Simulation summary

compound, symmetry, theory, energy of formation [eV per atom]
Pb2Cs2O3, "I2_13, cubic", HSE06, -1.20